DFT results

r²SCAN+D3(BJ) predicts that neutral antisite Al on the In sublattice (Al_In) in MgInAlO4 (space group Imma, no. 74) (28-atom supercell, referenced to the pure elements) (remark: doubtful: it includes the strain energy of another functional's geometry) has a ΔEf of -3.96 eV.

MACE-MPA-0 (machine-learned potential) predicts that a neutral O vacancy (next to 3 Sc) in Sc2ZnO4 (space group R3m) (28-atom cell, from the pure elements) has a ΔEf of 6.62 eV.

DFT-PBEsol predicts that a neutral vacancy on the O sublattice (V_O) (next to 1 Hf and 1 Zr) in ordered BaHf0.5Zr0.5O3 (space group P4/mmm, no. 123) (30-atom supercell, referenced to the pure elements) (remark: doubtful: it includes the strain energy of another functional's geometry) has a ΔEf of 6.74 eV.

SevenNet-0 (machine-learned potential) predicts that a neutral vacancy on the Al sublattice (V_Al) (site 2 of 3) in ordered AuAl1.25Ga0.75 (space group P-43m, no. 215) (24-atom supercell, referenced to the pure elements) has a ΔEf of 0.86 eV.

rev-vdW-DF2 predicts that a neutral vacancy on the W sublattice (V_W) (next to 3 S and 3 Se) in ordered WS0.5Se0.5Te (space group P3m1, no. 156) (24-atom supercell, referenced to the pure elements) has a ΔEf of 4.68 eV.

SevenNet-l3i5 (machine-learned potential) gives neutral antisite P on the Zn sublattice (P_Zn) in BaZnPF (space group P4/nmm, no. 129) (32-atom supercell, referenced to the pure elements) a ΔEf of 2.33 eV.

PET-OMat-S (machine-learned potential) predicts that a neutral vacancy on the N sublattice (V_N) (site 2 of 2) in β-Si3N4 (28-atom host supercell, Si-rich regime) has a ΔEf of 2.92 eV.

DFT-PBEsol gives a neutral vacancy on the Sb sublattice (V_Sb) in zinc-blende AlSb (32-atom host supercell, Sb-rich regime) a ΔEf of 3.63 eV.

DFT-PBE gives a neutral Al-on-Zn antisite in ZnInAlS4 (space group R3m) (28-atom cell, from the pure elements) a ΔEf of -0.15 eV.

SevenNet-0 (machine-learned potential) predicts that a neutral N self-interstitial (N_i) in HfZrCrN3 (space group P3m1, no. 156) (36-atom supercell, referenced to the pure elements) has a ΔEf of 1.28 eV.

PBE+D3 gives a neutral Cd interstitial in Cd3S2Se (space group P3m1) (36-atom cell, from the pure elements) a ΔEf of 1.94 eV.

DFT-r2SCAN gives a neutral vacancy on the O sublattice (V_O) in Na2SeO4 (space group Fddd, no. 70) (28-atom supercell, referenced to the pure elements) a ΔEf of 1.47 eV.

DFT-PBEsol gives a neutral F interstitial (F_i) in Ca6MnN5 (space group P6_3/mcm, no. 193) (24-atom supercell, referenced to the pure elements) a ΔEf of -4.17 eV.

PBE+D3(BJ) predicts that a neutral vacancy on the O sublattice (V_O) in rock-salt ZnO (space group Fm-3m, no. 225) (32-atom host supercell, Zn-rich regime) has a ΔEf of 1.42 eV.

DFT-PBE predicts that a neutral vacancy on the O sublattice (V_O) in delafossite CuScO2 (space group R-3m, no. 166) (28-atom supercell, referenced to the pure elements) has a ΔEf of 5.16 eV.

DFT-r2SCAN predicts that a neutral Li interstitial (Li_i) in CdS (space group I-4m2, no. 119) (biaxially strained by -0.5% in the (001) plane, supercell of 32 atoms, sulfur-rich) (remark: doubtful: it includes the strain energy of another functional's geometry) has a ΔEf of -0.46 eV.